Computed values

Formula & Space group & System & Functional & Remark & Result \\
\hline
sphalerite-structure Al0.67Sc0.33N:B (2.08 at.% of cations) & - & stress-free, one quasi-random Al31Sc16BN48 cell & PBEsol & not checked against measurements & energy relative to the wurtzite phase 103.2 meV per formula unit \\
isolated neutral V–Y diatomic system & - & lowest electronic state found, spin-unrestricted & scalar-relativistic r2SCAN & - & ⟨S²⟩ at 1.2 Å 1.00; ⟨S²⟩ at 1.3 Å 1.00; ⟨S²⟩ at 1.4 Å 1.00; ⟨S²⟩ at 1.5 Å 1.00; ⟨S²⟩ at 1.6 Å 1.00; ⟨S²⟩ at 1.8 Å 2.06 \\
the aqueous cleavage of the Si-O bond of Si((CH2)3NH2)(OH)2-OSiH3 (a cluster model of a low-k film or a silane's monolayer) by water & - & 3 further explicit waters, in pure water, associative path & LC-ωPBE-D3(BJ)/SMD//B3LYP-D4 & this method missed its lab check; the change with temperature is unreliable & log10 of the pseudo-first-order Eyring rate constant per bond in s⁻¹ at 80 °C in pure water 1.0; log10 of the pseudo-first-order Eyring rate constant per bond in s⁻¹ at 160 °C in pure water 1.5 \\
zincite (ZnO) & - & copper interstitial defect (Cu_i), charge +1, no free-carrier scattering, 1e20 defects/cm³ & PBEsol (partly with r2SCAN force constants) + T-matrix and Boltzmann transport & the same calculation in r2SCAN missed its lab check on dopants that give free carriers; the defect's scattering is probably a little low & mean phonon relaxation rate due to defect scattering at 1.5 THz 55 ns⁻¹; mean phonon relaxation rate due to defect scattering at 2 THz 58 ns⁻¹; mean phonon relaxation rate due to defect scattering at 3 THz 66 ns⁻¹; mean phonon relaxation rate due to defect scattering at 4 THz 61 ns⁻¹ \\
first saddle point along the reaction coordinate for Si–Ge cleavage by HF2⁻ in water (SiGe modeled as a SiH3-GeH3 cluster) & - & 3 further explicit waters, etchant at 1 mol/L, associative path; at this point: Si-F forms & B3LYP-D4/C-PCM & - & Si(central)–Ge(leaving) bond length 2.456 angstrom; imag. freq. (abs. value) 107 1/cm; Si-F distance (forming bond) 2.126 angstrom; bond angle between the attacking and departing groups 180 ° \\
gas-phase reaction B(hmds)3 → B(hmds)2 + hmds & - & hmds: bis(trimethylsilyl)amido & r2SCAN-D4//PBE0-D3(BJ) & not checked against measurements & reaction enthalpy for bond cleavage at 298 K 399.8 kJ mol⁻¹ \\
P in place of one Si atom 1.4 Å below the Si-terminated MnP-type RhSi(011) surface & - & axes b < a < c & rev-vdW-DF2 & - & vertical position of P above the clean surface's outermost atoms -1.34 angstrom; off-site displacement of P 0.07 angstrom; minimum P–Rh interatomic distance 2.37 angstrom; minimum P–Si interatomic distance 2.53 angstrom; Bader net atomic charge Q(P) -0.11 e; maximum host-atom displacement 0.07 angstrom \\
the reaction (CH3)2NNH2* → N(CH3)2* + NH2* on Ir(111) precovered with 11.6 F per nm² & - & 1.03 nm² cell & harmonic transition-state theory on optB88-vdW//rev-vdW-DF2 & the same calculation in rev-vdW-DF2 missed its lab check on clean surfaces' barriers; any barrier to entering the layer is left out; may be too fast, as any rise to the separated fragments isn't counted & common logarithm of the reaction probability per surface collision from the gas phase at 300 °C, layer blocking not included 0.0 \\
anatase (TiO2) & - & titanium vacancy (V_Ti), charge -3, spin 1/2, about C2v symmetry, nucleus: O with 2 Ti at 1.98 Å, with the most spin & PBEsol on HSE06 geometries & this charge is never the stable one & isotropic hyperfine interaction with the oxygen-17 nucleus -24.9 MHz; ¹⁷O axial hyperfine parameter b with A∥ = a + 2b -102 MHz; ¹⁷O quadrupole coupling constant -11.4 MHz; integrated spin magnetization in the atom's Voronoi volume 0.715 electrons \\
Sc-O bond-breaking step in wet etching of Sc2O3 (modeled by the Sc(OH)F(H2O)-OSc(OH)2(H2O) cluster) by liquid water & - & 3 further explicit waters, in pure water, hydrolysis & ωB97M-V/SMD//B3LYP-D4 & this method missed its lab check; includes the metal's uptake of water; the metal may hold too few waters; forms with a further bridge, which can be much lower, were left out & G_rel of the reactant complex (RC) at 25 °C, with the infinitely separated reactants set to zero -54.2 kJ mol⁻¹; activation free energy ΔG‡ for breaking the Sc-O bond at 25 °C (referenced to infinitely separated reactants) -6.7 kJ mol⁻¹; ΔG(separated reactants → product complex) at 25 °C -37.4 kJ mol⁻¹ \\
splitting of chemisorbed CH2CCH into adsorbed CHCCH and a hydrogen adatom on Al-terminated RuAl(100) & - & - & optB88-vdW//rev-vdW-DF2 & the same calculation in rev-vdW-DF2 missed its lab check & activation energy (Ea) relative to the adsorbed reactant state 1.61 eV \\
gaseous HfEt & - & name: ethylhafnium & binary-encounter-Bethe (BEB) theory on Hartree-Fock orbitals with an ωB97M-V threshold & not checked against measurements; its ionization threshold is unsure; Hartree-Fock's electronic state may differ from DFT's & 8 eV total electron ionisation (EI) cross-section 0.819 Å²; 10 eV total electron ionisation (EI) cross-section 2.11 Å²; 12 eV total electron ionisation (EI) cross-section 3.38 Å²; 15 eV total electron ionisation (EI) cross-section 5.04 Å²; 20 eV total electron ionisation (EI) cross-section 7.57 Å²; 30 eV total electron ionisation (EI) cross-section 10.5 Å² \\
Mo–Te divacancy in freestanding monolayer 2H-MoTe2 & - & - & r2SCAN+rVV10 & such values missed their lab check & (1-/2-) double acceptor level above the valence band 1.35 eV; (1-/2-) double acceptor level below the conduction band -0.18 eV; charge-state transition energy E(-1/-2) on the absolute vacuum scale -3.72 eV \\
cubic AlIr & Pm-3m, No. 221 & free-standing (111) slab, 0.78 nm thick,, 9 atomic layers, both faces Al-terminated & r2SCAN & - & geometry-optimised interlayer separation (layers 1 and 2 from the top) 0.829 angstrom; geometry-optimised interlayer separation (layers 2 and 3 from the top) 0.633 angstrom; geometry-optimised interlayer separation (layers 3 and 4 from the top) 1.097 angstrom \\
gas-phase reaction Zr(iBu)(NMe2)3 → ZrH(NMe2)3 + Me2C=CH2 & - & - & PBE0-D3(BJ) & - & imaginary frequency of the transition state (absolute value) 331 1/cm; C-H distance of the breaking bond at the TS 1.809 angstrom; Zr-C distance of the breaking bond at the TS 2.548 angstrom; Zr···H separation in the TS structure for the nascent bond 1.909 angstrom \\
clean tungsten (110) surface & - & reaction AcOH → OAc* + H* (by O-H scission; AcOH = acetic acid), 1.13 nm² cell, gas at 10 Pa & transition-state theory on rev-vdW-DF2//r2SCAN+rVV10 & this method missed its lab check on sticking probabilities; the adsorbed molecule has a nearly broken bond; with estimated vibrations & log10 of the net turnover frequency in s⁻¹ at 150 °C, neglecting competing reactions 4.5; log10 of the net turnover frequency in s⁻¹ at 250 °C, neglecting competing reactions 4.5; log10 of the net turnover frequency in s⁻¹ at 350 °C, neglecting competing reactions 4.4; log10 of the net turnover frequency in s⁻¹ at 450 °C, neglecting competing reactions 4.4 \\